Simulation summary

ωB97M-V/SMD//B3LYP-D4 run on intermediate in the aqueous cleavage of the B-O bond of B(OH)2-OSi(OH)3 (a cluster model of borosilicate glass) by F⁻, 6 further explicit waters, etchant at 1 mol/L, associative path; at this point: adduct finished: B-O Wiberg bond order (bond to the leaving group) = 0.79, intrinsic atomic orbital charge on the central B = 0.92 e, intrinsic atomic orbital charge on the leaving O = -0.91 e, B-F Wiberg bond order (new bond) = 0.64
ωB97M-V/SMD//B3LYP-D4 run on the second transition state in the aqueous cleavage of the B-O bond of B(OH)2-OSi(OH)3 (a cluster model of borosilicate glass) by OH⁻, 4 further explicit waters, etchant at 1 mol/L, associative path; at this point: B-O breaks finished: B-O Wiberg bond order (bond to the leaving group) = 0.27, intrinsic atomic orbital charge on the central B = 0.90 e, intrinsic atomic orbital charge on the leaving O = -1.00 e
ωB97M-V/SMD//B3LYP-D4 run on the second transition state in the aqueous cleavage of the B-O bond of B(OH)2-OSi(OH)3 (a cluster model of borosilicate glass) by water, 6 further explicit waters, in pure water, associative path; at this point: H transfer finished: B-O Wiberg bond order (bond to the leaving group) = 0.77, intrinsic atomic orbital charge on the central B = 0.88 e, intrinsic atomic orbital charge on the leaving O = -0.89 e